Calculated properties

| crystal | case | functional | remark | result |
|---|---|---|---|---|
| a-SiO2 slab with 4.1 surface OH per nm² | dichlorobis(cyclopentadienyl)hafnium adsorbed, slab cell with a surface area of 1.45 nm² | transition-state theory on HSE06-D3(BJ)//r2SCAN+rVV10 | not checked against measurements; one patch of a glass that a learned potential made; the reference surface relaxed to a lower form; the slab has a lower form | activation energy for molecular desorption from the Arrhenius equation at 250 °C 1.41 eV; decadic logarithm of the molecular desorption rate constant in s⁻¹ at 150 °C 1.6; decadic logarithm of the molecular desorption rate constant in s⁻¹ at 250 °C 4.8; decadic logarithm of the molecular desorption rate constant in s⁻¹ at 350 °C 7.0; decadic logarithm of the molecular desorption rate constant in s⁻¹ at 450 °C 8.5 |
| a-Si3N4 with 4.3 NH2/nm² and 4.3 NH/nm² | isopropoxodimethylaluminium adsorbed, slab cell with a surface area of 1.16 nm² | transition-state theory on r2SCAN+rVV10 | not checked against measurements; one patch of a glass that a learned potential made; the slab has a lower form | activation energy for molecular desorption from the Arrhenius equation at 250 °C 1.87 eV; log10(A_des / s⁻¹) for molecular desorption at 250 °C 20.4; decadic logarithm of the molecular desorption rate constant in s⁻¹ at 150 °C -1.9; decadic logarithm of the molecular desorption rate constant in s⁻¹ at 250 °C 2.3; decadic logarithm of the molecular desorption rate constant in s⁻¹ at 350 °C 5.2; decadic logarithm of the molecular desorption rate constant in s⁻¹ at 450 °C 7.3 |
| clean (110) facet of W | dichlorobis(cyclopentadienyl)hafnium adsorbed on a full inhibitor layer of aniline (bound by aniline → C6H6N* + ½ H2; 2.0 per nm²), less one molecule per cell,, slab cell with a surface area of 1.48 nm² | transition-state theory on rev-vdW-DF2//r2SCAN+rVV10 | not checked against measurements; with estimated vibrations | activation energy for molecular desorption from the Arrhenius equation at 250 °C 1.42 eV; decadic logarithm of the molecular desorption rate constant in s⁻¹ at 150 °C 1.8; decadic logarithm of the molecular desorption rate constant in s⁻¹ at 250 °C 5.1; decadic logarithm of the molecular desorption rate constant in s⁻¹ at 350 °C 7.2 |
| Ru(0001)-(2×2)-O (0.25 ML, hcp sites) | MoF6 adsorbed, slab cell with a surface area of 1.01 nm² | transition-state theory on r2SCAN+rVV10 | not checked against measurements | activation energy for molecular desorption from the Arrhenius equation at 250 °C 1.19 eV; log10(A_des / s⁻¹) for molecular desorption at 250 °C 16.7; decadic logarithm of the molecular desorption rate constant in s⁻¹ at 150 °C 2.5; decadic logarithm of the molecular desorption rate constant in s⁻¹ at 250 °C 5.3; decadic logarithm of the molecular desorption rate constant in s⁻¹ at 350 °C 7.1; decadic logarithm of the molecular desorption rate constant in s⁻¹ at 450 °C 8.4 |